Simulation summary

* C on O's site with added F near the interface of amorphous Al2O3 on amorphous InGaZnO4, 6.3 Å into the amorphous InGaZnO4 from interface 2: DFT-r2SCAN (remark: one site in one model; includes a wider rearrangement of the stack; a lower state of another sort isn't counted; an unsure charge correction; its depth differs with its charge; not checked against measurements) E_b (positive if bound) vs. interstitial F 6.3 Å into amorphous InGaZnO4, E_F at the valence band maximum of amorphous InGaZnO4 0.34 eV, fluorine binding energy with respect to interstitial F 6.3 Å into amorphous InGaZnO4 (positive = bound), Fermi level in the middle of the amorphous InGaZnO4 band gap 0.34 eV, F dissociation energy to interstitial F 6.3 Å into a-InGaZnO4, E_F at the CBM of a-InGaZnO4 0.93 eV